First-principles data

An O atom (bonded to H and C, and to Ti of the surface) of intact adsorbed MeOH on clean (001) face of TiSi₂ in the C54 structure (surface concentration Γ = 0.64 nm⁻²) was studied in r2SCAN ΔSCF on r2SCAN+rVV10 geometries (remark: its lab check passed, but had no case like this; the thin slab distorts; the surface is metastable, as it has a lower form), where its binding energy Eb of the oxygen 1s level with respect to the Fermi energy after calibration to one experimental line equals 534.36 eV.

Ag at the Σ11 (113)[1-10] symmetric tilt grain boundary in fcc Rh (one solute atom per 0.84 nm²) was studied in r2SCAN meta-GGA (remark: this method missed its lab check), where its solute segregation energy to the lowest-energy site from a substitutional site in bulk Rh (negative if bound) equals -0.37 eV.

The reaction Hf(NMe2)4 → Hf(NMe2)3* + NMe2* (Hf(NMe2)4 = tetrakis(dimethylamido)hafnium) at a full inhibitor layer of chlorotrimethylsilane (bound by SiMe3Cl → SiC3H9* + Cl*; 2.0 per nm²) on clean (110) surface of tungsten (surface cell area 1.48 nm², p = 10 Pa) was studied in transition-state theory on rev-vdW-DF2//r2SCAN+rVV10 (remark: not checked against measurements; from a constrained structure, not a true saddle; the inhibitors move aside, over an unknown barrier; with estimated vibrations), where its log10[k(250 °C)/s⁻¹] for the adsorbed precursor state reacting equals -0.2.

Within r2SCAN meta-GGA, B_Hf in monoclinic HfO₂ [P2₁/c, No. 14] (charge 0, C1 symmetry, local vibrational mode: the 3rd highest of 3, mostly of atoms other than the defect's B) is found to have a modal KE fraction (O neighbour, 1.40 Å from defect B) of 0.37, a modal KE fraction (O neighbour, 1.38 Å from defect B) of 0.33, a modal KE fraction (O neighbour, 1.36 Å from defect B) of 0.27 and a KE(defect B)/KE(mode) of 0.02.

Within rev-vdW-DF2//r2SCAN+rVV10, the reaction SiHCl3(g) + H* → SiHCl2* + HCl(g) (exchange with a surface group; the two bonds swap partners) at a surface Si atom on Si(001)-2x1:H (lateral cell area of 2.36 nm²) (remark: not checked against measurements) is found to have a ΔE‡ (from the adsorbed state) of 1.80 eV, a ΔETS with reactants at infinite separation as reference of 1.50 eV, a reverse barrier from the adsorbed products of 1.13 eV and a max(Ej − Ei) over all states i and later states j of the reaction path, including the desorbed state of 1.80 eV.

NaTl [Cmcm, No. 63] (crystal structure from r²SCAN, lattice constants ordered c < b < a) was studied in LAK + Boltzmann transport with a constant relaxation time (remark: the same calculation in r2SCAN missed its lab check on Hall coefficients for a constant mean free path; a component's sign depends on the scattering that is assumed; so anisotropic that a polycrystal's value can lie far from the mean), where its weak-field ordinary Hall coefficient at 295 K with the magnetic field along the a axis equals -1.75 ×10⁻¹⁰ m³/C, its ordinary RH (B ∥ b, B → 0, 295 K) equals -5.31 ×10⁻¹⁰ m³/C, its low-field ordinary Hall coefficient RH at 295 K for B ∥ c equals -0.606 ×10⁻¹⁰ m³/C and its direction-averaged ordinary low-field Hall coefficient RH at 295 K (negative for electrons) equals -2.56 ×10⁻¹⁰ m³/C.

the aqueous cleavage of the Si-O bond of SiF3-OSiH3 (a cluster model of SiO2) by water (helped by NH3) (3 further explicit waters, etchant at 1 mol/L, associative path) was studied in ωB97M-V/SMD//B3LYP-D4 (remark: this method missed its lab check), where its gas-phase electronic contribution to the activation free energy at 25 °C equals 105.7 kJ/mol, its solvation part of ΔG_act (continuum model, T = 25 °C) equals -44.5 kJ/mol, its ZPE contribution to ΔG‡ at 25 °C equals -9.7 kJ/mol, its thermal enthalpy correction to ΔG‡ (excluding ZPE) at 25 °C equals -7.0 kJ/mol and its entropy term (-TΔS) of the free energy barrier at 25 °C equals 15.3 kJ/mol.

MeSO3H adsorbed on bare Cu(111) (coverage 1.14 per nm², intact) was studied in r2SCAN+rVV10, where its shortest bond length between an O atom of the adsorbate and an Cu atom of the surface equals 2.13 Å, its largest Δd(S-O) on adsorption equals 0.033 Å and its largest Δd(O-H) on adsorption equals 0.028 Å.

Within rev-vdW-DF2, the band of the antisymmetric Ge-H stretch of GeH3 bonded to Ge (2 modes per cell) at the reacting site after the step GeH4(g) → GeH3* + H* (at two bonded surface atoms (bare Ge and bare Ge)) on otherwise hydrogen-covered germanium (110) face (A_cell = 1.4 nm²) (remark: the product may have lower forms) is found to have a harmonic freq. (intensity-weighted avg.) of 2058 cm^-1.

Within HSE06 hybrid DFT, Fe_Ti in anatase TiO₂ [I4₁/amd, No. 141] (global-minimum configuration found for each charge state) (remark: not checked against measurements) is found to have a relaxation volume for q = -1, EF at the VBM of 1.9 Å3 and a relaxation volume (charge state -1, electron reservoir at the CBM) of 2.1 Å3.

an interstitial N2 molecule in amorphous InGaZnO4 (cooled at 3 K/ps) (at a site beside a void where it rests at charge 0 as an N2 molecule, with N bonded to no metal, and N bonded to no metal, Fermi level at the conduction band minimum, against N2 gas) was studied in DD-PBE0 (remark: a learned potential made the glass; not checked against measurements; without dispersion; one site in one model), where its formation energy of the defect in the 0 charge state equals 1.38 eV.

Within HSE06 + one-dimensional multiphonon theory, Hf_Al in corundum (Al₂O₃) (spin-polarized, total moment 0 μB at charge state +1 and 1 μB at charge state 0) (remark: from an extrapolated curve; such values missed their lab check badly, and real capture can be far faster) is found to have an electron capture cross section by direct multiphonon emission at room temperature for the defect in charge state +1 of 4.9e-14 cm², an electron capture cross section by direct multiphonon emission at 150 K for the defect in charge state +1 of 9.8e-14 cm², an electron capture cross section by direct multiphonon emission at 450 K for the defect in charge state +1 of 3.2e-14 cm², a direct multiphonon rate coefficient for electron capture at room temperature into the defect with initial charge q = +1 of 9.2e-07 cm³/s and a thermal activation energy of σn near 300 K, electron capture at q = +1 of -0.03 eV.

Within r2SCAN+rVV10, a Si atom (in H5Si2; bonded to 2 H and Si, and to O of the surface) of reacted Si2H6 (split into H5Si2 (on O) and H (on Si)) on dried amorphous SiO2, with strained, exposed Si and 1.4 free OH per nm² (coverage 0.69 per nm²) (remark: one small patch, and a learned potential made the glass; the surface is metastable, as it has a lower form; other products may be lower) is found to have a Si–H bond length of 1.49 Å, a d_Si-Si of 2.33 Å, a bond length between adsorbate Si and surface O of 1.65 Å and a perpendicular height above the outermost heavy atom of the adsorbate-free substrate of 0.5 Å.

Within r2SCAN+rVV10, Ca/Hf co-substituted wurtzite AlN with cation-site fractions of 12.5% Ca and 12.5% Hf (cell and ions relaxed to zero stress, single Al₃₆Ca₆Hf₆N₄₈ SQS cell) is found to have a longitudinal bulk acoustic wave velocity along the c axis, open circuit of 7.99 km/s.

Within PW6B95-D3(BJ)//ωB97X-D3(BJ), the gas-phase ligand exchange Ru(EtCp)(dmpd) + AlH3 → RuH(EtCp) + AlH2(dmpd) (dmpd: 2,4-dimethylpentadienyl) (remark: not checked against measurements) is found to have an enthalpy of reaction at 298 K of 221.4 kJ/mol.

a Wulff-shaped particle of cubic (Fm-3m) ZrO2 (bare, from bulk and surface energies alone) was studied in PBEsol on r2SCAN+rVV10 geometries (remark: the same calculation in r2SCAN+rVV10 missed its lab check; rests on films that keep their phase only while their symmetry is held; rough under about 2 nm), where its equivalent sphere diameter below which it is more stable than the monoclinic (P21/c) phase (at that phase's density) equals 1.8 nm.

Within r2SCAN meta-GGA, an O atom (bonded to 3 Ga; 2.71 Å from the defect) at interstitial H (charge -1; as H on metal; nearest metals Ga at 1.5 Å, Ga at 2.3 Å, Ga at 3.0 Å, Ga at 3.4 Å and Ga at 3.5 Å) in amorphous Ga2O3 (remark: such values missed their lab check; a learned potential made the glass; usually not the lowest form at this charge; includes a lasting rearrangement of the glass; the sign means little, as η is near 1) is found to have a C_Q (e²qQ/h) of ¹⁷O of -4.63 MHz and a quadrupole asymmetry parameter η of 0.96.

the N-decorated interface (11.3 N/nm²) between two (110)-oriented C11b MoSi₂ crystals (layers listed bottom to top, close-packed directions aligned) was studied in r2SCAN + Landauer transport (remark: this method missed its lab check on sharp joins of pure metals; an idealized interface; sensitive to the cell, as the crystal has few channels; a lower structure may exist), where its area-specific resistance equals 38.7 fΩ m², its average reflection probability R equals 81.4 % and its area-normalized Landauer conductance equals 0.02104 ×10¹⁵ S/m².

Within LAK + Boltzmann transport with a constant mean free path, Chevrel LiMo₆Se₈ (crystal structure from r2SCAN) (remark: the same calculation in r2SCAN missed its lab check; the mean Hall coefficient's sign depends on the scattering that is assumed) is found to have a weak-field ordinary Hall coefficient at 295 K with the magnetic field along the a axis of 4.02 ×10⁻¹⁰ m³/C, a low-field ordinary Hall coefficient RH at 295 K for B ∥ c of -1.40 ×10⁻¹⁰ m³/C and a direction-averaged ordinary low-field Hall coefficient RH at 295 K (negative for electrons) of 2.21 ×10⁻¹⁰ m³/C.

the gas-phase reaction MoFCl4 → MoCl4 + F was studied in a collision-limit estimate on CCSD(T)//PBE0-D3(BJ) (remark: not checked against measurements), where its upper limit of log10 k∞ (k∞ in s⁻¹) at 200 °C equals -18.0, its upper limit of log10 k∞ (k∞ in s⁻¹) at 300 °C equals -12.0 and its upper limit of log10 k∞ (k∞ in s⁻¹) at 400 °C equals -7.8.

Within rev-vdW-DF2, the reaction CH3Br* → CH3* + Br* on N-terminated ε-TaN(10-11) (remark: not checked against measurements) is found to have a surface reaction energy ΔE, each adsorbate in its own cell of -2.39 eV.

nitrogen substituting for oxygen in amorphous indium gallium oxide with In:Ga = 2:1 (averaged over sites) was studied in DD-PBE0 (remark: a learned potential made the glass; not checked against measurements, and a related check on crystals missed; the sites that gave a value needn't be typical), where its O-vacancy filling reaction energy vs. ½N₂ (q_empty = 0, q_filled = -1, EF at CBM, favorable below zero) equals 0.21 eV and its O-vacancy filling reaction energy vs. ½N₂ (q_empty = +2, q_filled = -1, EF at CBM, favorable below zero) equals 0.08 eV.

the gas-phase dissociative electron attachment e⁻ + ReS → Re + S⁻ was studied in B2GP-PLYP-D3(BJ)//ωB97X-D3(BJ) (remark: not checked against measurements; a ground state's spin is unsure), where its thermochemical reaction threshold ΔE(0 K) equals 1.77 eV.

substitutional Sc on Al sites at the Σ5 (310)[001] STGB in L1₂ Al₃Sc (areal solute density 0.95 atoms/nm²) was studied in DFT (PBEsol) (remark: not checked against measurements), where its segregation energy relative to the equivalent site in bulk Al₃Sc (negative if bound), most stable site equals -1.27 eV.